Calculated properties

A thin (100)-oriented layer of ScMnSi (about 8 Å thick (on the ordered crystal's own axes), with Fe for the outermost Mn) was studied in rVV10, where its E_vac − EF equals 3.96 eV.